Computed values

tetragonal O3SrTi, W_Ti center, charge +1, spin 1/2, about C1 symmetry, nucleus: O with 1 Ti at 1.95 Å, 1 W at 1.97 Å and 2 Sr at 2.74 to 2.76 Å, 1.97 Å from the atom with the most spin
functional: HSE06
remark: some of the distortion may be the host's own
¹⁷O HFC principal value Aii (lowest in magnitude): 1.68 MHz
¹⁷O HFC principal value Aii (second largest in magnitude): 5.54 MHz
¹⁷O principal hyperfine coupling constant (largest in magnitude): 6.44 MHz
core-polarisation term of the isotropic ¹⁷O HFCC: -0.43 MHz